Calculated properties

With ωB97X-D3(BJ), we obtain for the gas-phase silylation Mo(CH2CHCH2)4 + SiH4 → Mo(CH2CHCH2)3(SiH3) + CH3CHCH2 a Mo-C distance (reacting bond in the first reactant) of 2.29 Å, a Mo-C Mayer bond order (reacting bond in the first reactant) of 1.93, a Hirshfeld charge on the Mo in the first reactant of 0.48 e, a H-Si distance (reacting bond in the second reactant) of 1.48 Å and a H-Si Mayer bond order (reacting bond in the second reactant) of 0.96. With ωB97X-D3(BJ), we obtain for the transition state of the gas-phase ligand exchange Mo(CH2CHCH2)4 + SiH2Cl2 → Mo(CH2CHCH2)3Cl + SiH2ClCH2CHCH2 (singlet path) a Mo-C distance (breaking bond) of 2.56 Å, a Mo-C Mayer bond order (breaking bond) of 0.71, a Si-Cl distance (breaking bond) of 2.35 Å, a Si-Cl Mayer bond order (breaking bond) of 0.70, a Mo-Cl distance (forming bond) of 4.22 Å and a Mo-Cl Mayer bond order (forming bond) of 0.04.